a freestanding Hf0.5Zr0.5O2 membrane with (011) faces and 4 cation layers, derived from the polar oIII polymorph (Pca2_1) (polar axis c, Hf and Zr in alternate planes, with 3 H2O taken up on each face and 1 × (H⁺ taken off on the positive face and H⁺ added on the negative face) per 37 Å² cell) was studied in HSE06 on r2SCAN+rVV10 geometries (remark: not checked against measurements; sensitive to the arrangement of H; the k-mesh can miss a band edge), where its χ (bulk CBM, P⁺ surface) equals 1.96 eV and its EA (bulk band edge, negative polar face) equals 1.04 eV.
a freestanding HfO2 membrane with (010) faces and 6 cation layers, derived from the polar oIII polymorph (Pca2_1) (polar axis c, at +3% biaxial strain, bare) was studied in one-shot HSE06 on r2SCAN+rVV10 orbitals and geometries (remark: not checked against measurements; it may have no barrier to the lower form; only metastable; the k-mesh can miss a band edge), where its electron affinity measured from the bulk E_C to the mean of the two surface vacuum levels equals 2.70 eV.
a freestanding rutile-type SnO2 (P42/mnm) nanosheet with (110) faces and a thickness of 4 cation layers (2×1 cell, with 2 × (O replaced by NH) on each face per 43 Å² cell) was studied in one-shot HSE06 on r2SCAN+rVV10 orbitals and geometries (remark: not checked against measurements; sensitive to the arrangement of H; a one-shot gap may be too wide; the k-mesh can miss a band edge), where its electron affinity measured from the bulk E_C to the mean of the two surface vacuum levels equals 4.66 eV.
Within r2SCAN+rVV10, a free-standing (001) film of 6 cation layers cut from monoclinic (P21/c) ZrO2 (with 1 HCl taken up on each face per 27 Å² cell) (remark: not checked against measurements; sensitive to the arrangement of H; the k-mesh can miss a band edge) is found to have a bulk-referenced EA on the higher-vacuum-level side of the slab of 3.51 eV and a bulk-referenced electron affinity (lower-vacuum-level side) of 3.48 eV.
Within r2SCAN+rVV10, a free-standing (100) film of 6 cation layers cut from brookite (Pbca) TiO2 (indexed on a 9.2 × 5.4 × 5.1 Å cell, bare) (remark: not checked against measurements; the k-mesh can miss a band edge) is found to have an electron affinity measured from the bulk E_C to the mean of the two surface vacuum levels of 5.29 eV.